Relaxed structures from a DFT study of an adlayer of dmap on Al/Cu-terminated θ-CuAl2(101)

They can include metastable forms and reference structures, such as a clean host or a free molecule. Learned potentials proposed many of the starting structures, and made any amorphous part.

A slab (64 Al, 45 C, 32 Cu, 108 H, 9 N and 9 O atoms), relaxed in rev-vdW-DF2 with the first 40 atoms held:
267
Lattice="14.366 0 0 -5.9777 13.0633 0 0 0 27.5" pbc="T T F"
Al 4.841 0.175 6
Al 9.481 1.808 6
Al -0.245 3.441 6
Al 4.395 5.074 6
Al 9.035 6.707 6
Al -0.691 8.339 6
Al 3.949 9.972 6
Al 8.589 11.605 6
Cu 0.677 1.055 6.348
Cu 5.317 2.688 6.348
Cu 9.958 4.321 6.348
Cu 0.232 5.954 6.348
Cu 4.872 7.587 6.348
Cu 9.512 9.22 6.348
Cu -0.214 10.852 6.348
Cu 4.426 12.485 6.348
Al 12.49 0.901 6.696
Al 2.764 2.534 6.696
Al 7.404 4.167 6.696
Al -2.322 5.8 6.696
Al 2.318 7.433 6.696
Al 6.958 9.066 6.696
Al -2.768 10.699 6.696
Al 1.872 12.332 6.696
Al 7.045 1.556 7.896
Al 11.685 3.189 7.896
Al 1.959 4.822 7.896
Al 6.599 6.455 7.896
Al -3.127 8.088 7.896
Al 1.513 9.721 7.896
Al 6.153 11.353 7.896
Al -3.573 12.986 7.896
Cu 4.492 1.402 8.244
Cu 9.132 3.035 8.244
Cu -0.594 4.668 8.244
Cu 4.046 6.301 8.244
Cu 8.686 7.934 8.244
Cu -1.04 9.567 8.244
Cu 3.6 11.2 8.244
Cu 8.24 12.833 8.244
Al 10.05 0.656 8.565
Al 0.292 2.274 8.609
Al 4.939 3.928 8.569
Al 9.509 5.551 8.597
Al -0.165 7.191 8.596
Al 4.465 8.82 8.56
Al 9.126 10.465 8.584
Al -0.589 12.078 8.591
Al -2.4 5.761 9.622
Al 6.938 8.963 9.634
Al 12.472 0.826 9.677
Al 2.744 2.524 9.713
Al 2.318 7.412 9.663
Al -2.847 10.643 9.795
Al 1.887 12.314 9.758
Al 7.356 4.104 9.873
Cu 8.307 1.773 10.115
Cu 3.649 0.157 10.171
Cu -1.469 3.403 10.191
Cu 3.177 5.025 10.167
Cu 7.784 6.597 10.191
Cu -1.979 8.314 10.243
Cu 2.778 9.945 10.226
Cu 7.371 11.493 10.208
Al 0.752 4.736 10.38
Al 0.276 9.704 10.395
Al 5.782 1.6 10.478
Al 5.27 6.447 10.502
Al -4.828 12.912 10.475
Al 10.376 3.353 10.607
Al 4.888 11.274 10.566
Al 9.777 8.229 10.848
Al 10.022 0.605 11.501
Al -0.026 7.084 11.521
Al -0.509 12.097 11.477
Al 0.323 2.125 11.577
Al 4.821 3.836 11.554
Al 4.37 8.67 11.683
Cu 12.186 1.849 11.898
Cu -2.356 6.612 11.913
Cu 6.572 9.735 11.878
Al 9.028 10.672 11.917
Cu 7.477 0.457 11.97
Al 9.169 5.245 12.049
Cu 1.883 8.527 11.957
Cu -3.042 11.751 12.025
Cu 2.311 3.59 12.074
Cu 6.751 5.235 12.116
Al 3.278 1.395 12.343
Al 2.792 6.319 12.316
O 9.957 6.991 12.417
Al -1.61 9.702 12.38
Al -0.988 4.609 12.474
Al 1.851 11.112 12.524
Al 6.647 12.579 12.485
Al 6.74 2.668 13.033
Al 6.449 7.549 13.19
O 8.046 11.599 13.356
H 11.278 3.72 13.6
O 2.608 5.129 13.624
O 3.225 0.247 13.682
H -3.57 9.161 13.727
H 9.717 2.878 13.753
C 9.724 7.258 13.837
H 8.643 7.081 13.989
H 9.05 9.247 14.04
H 4.157 11.051 14.029
N 9.642 4.93 14.149
O -1.205 9.411 14.058
H -0.601 11.711 14.149
H 9.878 0.262 14.24
C 10.36 3.655 14.195
O -0.83 4.363 14.21
H 11.475 5.999 14.164
H 0.711 2.081 14.322
C 9.964 8.679 14.256
H 5.727 10.221 14.264
O 1.978 11.097 14.263
H 0.151 7.294 14.356
N 5.759 12.349 14.422
H 5.802 0.346 14.485
H 5.178 5.002 14.493
C 10.441 6.117 14.537
H 11.267 1.32 14.64
H 2.245 8.385 14.573
C 5.091 11.051 14.597
H 12.682 2.546 14.716
C 10.803 0.346 14.825
O 6.279 2.638 14.753
H 7.852 4.017 14.781
H -2.36 7.884 14.819
C 7.963 11.402 14.789
C -0.756 12.549 14.838
O 6.58 7.974 14.913
C -2.226 12.865 14.941
C 3.062 4.858 14.964
H 4.387 6.543 14.964
H 7.609 10.371 14.97
C -0.937 3.27 15.103
H 3.11 3.757 15.059
C 8.507 4.835 15.081
H 7.907 5.749 15.065
C -1.489 8.489 15.099
H -4.327 10.936 15.106
H 13.339 0.356 15.237
H 8.023 0.692 15.177
H 10.607 3.386 15.232
C 4.437 5.46 15.164
H 3.696 9.209 15.172
H -2.739 11.923 15.167
H -4.746 12.658 15.232
C 0.37 2.518 15.274
C -0.338 7.522 15.316
H 10.161 8.729 15.335
C 6.946 12.402 15.289
C 2.635 9.029 15.377
C 1.827 10.314 15.436
H 1.06 5.398 15.473
H 0.758 10.048 15.522
C -5.083 11.641 15.46
H 8.844 2.217 15.619
H 10.472 6.232 15.635
H 1.147 3.18 15.669
H -0.7 6.567 15.716
H 4.857 10.91 15.665
H 2.38 1.192 15.813
H -0.365 12.21 15.807
H 10.569 0.247 15.9
C 8.079 1.498 15.923
H 0.22 1.711 16.006
C 6.714 2.154 16.02
C 2.047 5.448 15.954
H 0.419 7.926 15.998
H -2.315 10.24 16.018
C 3.355 0.767 16.076
H 4.061 1.621 16.128
H 8.893 4.648 16.1
H 2.304 6.519 16.073
H 4.779 5.328 16.198
H 6.009 1.367 16.334
H 12.029 4.4 16.317
H 8.887 7.332 16.323
C 6.726 7.647 16.291
H 2.573 8.493 16.334
H 3.106 11.78 16.34
H 6.664 12.197 16.341
H 6.525 6.567 16.443
C -1.873 9.294 16.361
C -1.429 3.791 16.468
H 6.703 4.252 16.549
C 2.213 11.213 16.631
H -5.178 11.522 16.55
H 8.386 9 16.664
C 8.124 7.942 16.813
H 5.734 9.483 16.848
H 1.405 11.965 16.779
H 8.396 1.065 16.881
H -0.654 4.471 16.857
H 4.681 8.063 16.858
H -0.951 9.566 16.922
H 10.6 2.545 17.061
C 6.622 3.295 17.075
H -2.17 6.674 17.116
C 5.686 8.414 17.131
H 3.59 3.526 17.197
N -2.861 8.668 17.247
N 1.928 4.808 17.281
N 3.215 0.069 17.368
N 12.678 2.713 17.438
H 5.607 3.282 17.528
H 1.165 0.526 17.569
H -0.704 12.732 17.643
H 0.326 6.075 17.802
H 0.977 9.1 17.795
H -3.566 10.568 17.817
C 11.299 2.666 17.898
C 3.142 4.273 17.864
C -2.408 7.434 17.87
H 8.159 7.718 17.889
N 2.518 10.536 17.892
N 7.641 3.273 18.128
H 3.916 5.039 18.096
H 7.967 5.356 18.075
C 4.413 0.068 18.193
C 2.091 0.545 18.16
H 0.257 2.859 18.218
C 1.285 5.726 18.209
C -3.272 9.614 18.277
H 1.907 6.628 18.414
H 3.966 11.97 18.421
H 2.232 1.58 18.54
H 10.999 3.583 18.459
H -3.21 7.035 18.512
H -1.504 7.585 18.507
C 1.352 9.884 18.466
H 4.675 1.085 18.562
H 7.277 1.254 18.627
H 11.162 1.803 18.57
C -0.776 2.758 18.573
N 5.89 8.255 18.578
H 7.418 9.705 18.704
H 0.518 10.601 18.659
H 2.889 3.769 18.811
C 7.719 4.566 18.797
H -4.12 9.202 18.846
C 3.067 11.492 18.843
H 4.319 6.894 18.862
H -2.448 9.831 18.997
H -4.024 12.95 19.034
C 7.381 2.233 19.113
H 5.799 10.324 19.142
H 2.342 12.296 19.107
H -1.726 12.486 19.071
H 13.501 1.831 19.162
H 1.09 5.218 19.166
H 3.868 8.587 19.219
C 6.473 9.438 19.196
H -0.991 3.616 19.253
H 6.764 4.852 19.296
C 4.687 7.839 19.284
H 1.622 9.411 19.423
H 8.508 4.537 19.564
H 6.444 2.427 19.687
H 8.216 2.177 19.828
H 3.353 10.976 19.772
H 4.924 7.665 20.345
H 6.688 9.237 20.257

A slab (64 Al and 32 Cu atoms), relaxed in rev-vdW-DF2 with the first 40 atoms held:
96
Lattice="14.366 0 0 -5.9777 13.0633 0 0 0 27.5" pbc="T T F"
Al 4.841 0.175 6
Al 9.481 1.808 6
Al -0.245 3.441 6
Al 4.395 5.074 6
Al 9.035 6.707 6
Al -0.691 8.339 6
Al 3.949 9.972 6
Al 8.589 11.605 6
Cu 0.677 1.055 6.348
Cu 5.317 2.688 6.348
Cu 9.958 4.321 6.348
Cu 0.232 5.954 6.348
Cu 4.872 7.587 6.348
Cu 9.512 9.22 6.348
Cu -0.214 10.852 6.348
Cu 4.426 12.485 6.348
Al 12.49 0.901 6.696
Al 2.764 2.534 6.696
Al 7.404 4.167 6.696
Al -2.322 5.8 6.696
Al 2.318 7.433 6.696
Al 6.958 9.066 6.696
Al -2.768 10.699 6.696
Al 1.872 12.332 6.696
Al 7.045 1.556 7.896
Al 11.685 3.189 7.896
Al 1.959 4.822 7.896
Al 6.599 6.455 7.896
Al -3.127 8.088 7.896
Al 1.513 9.721 7.896
Al 6.153 11.353 7.896
Al -3.573 12.986 7.896
Cu 4.492 1.402 8.244
Cu 9.132 3.035 8.244
Cu -0.594 4.668 8.244
Cu 4.046 6.301 8.244
Cu 8.686 7.934 8.244
Cu -1.04 9.567 8.244
Cu 3.6 11.2 8.244
Cu 8.24 12.833 8.244
Al 10.037 0.644 8.587
Al 0.31 2.277 8.588
Al 4.952 3.91 8.588
Al 9.592 5.543 8.588
Al -0.135 7.176 8.588
Al 4.505 8.809 8.588
Al 9.146 10.441 8.588
Al -0.58 12.074 8.588
Al 12.47 0.851 9.761
Al 2.743 2.485 9.759
Al 7.385 4.117 9.761
Al -2.342 5.751 9.76
Al 2.298 7.384 9.76
Al 6.938 9.016 9.761
Al -2.787 10.65 9.76
Al 1.852 12.282 9.761
Cu 3.638 0.096 10.147
Cu 8.278 1.727 10.147
Cu -1.45 3.361 10.147
Cu 3.191 4.994 10.146
Cu 7.831 6.626 10.148
Cu -1.895 8.26 10.147
Cu 2.747 9.893 10.149
Cu 7.387 11.524 10.147
Al 5.726 1.525 10.508
Al 10.363 3.158 10.51
Al 0.637 4.793 10.507
Al 5.279 6.423 10.507
Al 9.919 8.057 10.509
Al 0.193 9.69 10.507
Al 4.834 11.322 10.508
Al -4.893 12.956 10.508
Al 9.968 0.58 11.649
Al 0.241 2.214 11.646
Al 4.882 3.847 11.649
Al 9.523 5.479 11.648
Al -0.203 7.114 11.649
Al 4.438 8.745 11.647
Al 9.079 10.379 11.648
Al -0.648 12.012 11.647
Cu 7.438 0.346 12.034
Cu 12.075 1.978 12.032
Cu 2.348 3.613 12.03
Cu 6.991 5.243 12.031
Cu -2.735 6.878 12.032
Cu 1.905 8.51 12.031
Cu 6.547 10.142 12.032
Cu -3.181 11.778 12.032
Al 2.771 1.222 12.346
Al 7.414 2.853 12.346
Al 12.051 4.487 12.346
Al 2.325 6.12 12.346
Al 6.965 7.751 12.347
Al -2.759 9.386 12.346
Al 1.879 11.017 12.347
Al 6.519 12.65 12.346
